First-principles data

At the DFT-r2SCAN level, the cobalt magnesium germanide CoMgGe (space group No. 129) shows a theoretical energy gap of 0.00 eV.
According to DFT (LDA), intermetallic Y5AgIn4 (space group No. 123) has a theoretical energy gap of 0.00 eV.